Calculated properties

Q: What does harmonic transition-state theory on r²SCAN+rVV10//rev-vdW-DF2 give for the reaction CNH* → CN* + H* on Hf/N-terminated HfN(100) (remark: the same calculation in rev-vdW-DF2 missed its lab check on barriers; the program warned about an electronic state)?
A: The log10 of the forward rate constant in s⁻¹ at 200 °C is 5.8, the log10 of the forward rate constant in s⁻¹ at 300 °C is 7.1, the log10 of the forward rate constant in s⁻¹ at 400 °C is 8.1 and the log10 of the reverse rate constant in s⁻¹ at 300 °C, per site at unit coverages is -3.6.

Q: What does LDA give for a parallel bilayer of WS2 on MoS2 sliding from AbA BcB to AbA CaC stacking (sites lettered from the bottom, anions in capitals, strained to a common lattice) (remark: not checked against measurements)?
A: The maximum shear stress along the interlayer sliding path out of AbA CaC is 643 MPa.

Task: estimate the scalar-relativistic LDA result for a pair of neutral H and Br atoms in vacuum (lowest electronic state found, classical scattering by the repulsive part of the potential, by centre-of-mass energy) (remark: not checked against measurements).
Answer: momentum-transfer cross section at 100 eV 0.914 Å², momentum-transfer cross section at 300 eV 0.403 Å², momentum-transfer cross section at 1000 eV 0.141 Å² and momentum-transfer cross section at 3000 eV 0.0450 Å²

Task: estimate the r2SCAN result for vacancy-mediated F diffusion on the O sublattice in monoclinic hafnium oxide (P21/c, no. 14) (path: the lowest for long-range travel within one plane, charge +3) (remark: the pair may not be bound; not checked against measurements).
Answer: diffusion energy barrier 1.43 eV